Simulation summary

Compound & Symmetry & Theory & θ$_D$ from the mean sound velocity [K] \\
\hline
AuCs$_5$As$_2$ & R$\bar{3}$m, rhombohedral & DFT (PBEsol) & 109.5 \\